| Crystal | Space group | Functional | Remark | Bulk modulus B [GPa] |
|---|---|---|---|---|
| Ta3NbPt | Cm | PET-OMat-S (machine-learned potential) | - | 202 |
| ordered Cs0.4Li0.6I | C2/m | PBEsol | - | 12 |
| Nb2TaRh | P4/mmm | PET-OMat-S (machine-learned potential) | - | 195 |
| Pt2Mg3In | Pn-3m | PBEsol | - | 84 |
| RbSnGaF6 | P1 | PET-MAD-S 1.6 (machine-learned potential) | doubtful | 23 |
| Sc6In3PN2 | C2/m | HSE06 | - | 94 |
| Eu3Bi2 | P-3m1 | PBEsol | - | 33 |
| RbSnInBr5Cl | P1 | HSE06 | - | 9 |
| SrAlSi2 | P-3m1 | SevenNet-l3i5 (machine-learned potential) | - | 60 |
| Mg4IrAuIn2 | P-6m2 | PBEsol | - | 82 |
| IrGa2 | Immm | HSE06 | - | 193 |
| Pt6InGe | P4/mmm | PBEsol | - | 236 |
| MoTaC2 | P63/mmc | PBEsol | - | 342 |
| Ti2PdSi2 | Immm | PBEsol | - | 167 |
| La2Ti4CoIr3 | Amm2 | PBEsol | - | 138 |
| ordered Ga0.4In0.6N | R3m | MACE-MPA-0 (machine-learned potential) | - | 120 |
| half-Heusler lithium zinc arsenide | F-43m | LDA | - | 66 |
| CsTl2InCl6 | R3 | PET-OMat-S (machine-learned potential) | - | 14 |
| Ti3TaC | Pm-3m | N12 | - | 178 |
| NaGeSb | P3m1 | MACE-MPA-0 (machine-learned potential) | - | 30 |
| FrRbCuAgTe2 | C2/m | PET-MAD-S 1.6 (machine-learned potential) | - | 26 |
| Cu2ScAlS4 | I-42m | PET-OMat-S (machine-learned potential) | - | 76 |
| ScZrNi2 | Fm-3m | r2SCAN | - | 133 |
| ordered Mg0.4Cd0.4Zn0.2Se | Imm2 | SevenNet-0 (machine-learned potential) | - | 47 |